Simulation summary

Sc₄CO (space group P2/m, no. 10)
functional: PBEsol
remark: without LO-TO splitting
highest phonon wavenumber at q = 0 (without LO–TO splitting): 534 1/cm

germanium dioxide (space group I-4, no. 82)
functional: MACE-MPA-0 (machine-learned potential)
lowest ω_opt(Γ) (< 0 if imaginary): 15.39 1/cm